Calculations on Ag2AlGaSe4 (Ama2) with SevenNet-l3i5 (machine-learned potential) yield an energy of formation of -0.47 eV per atom.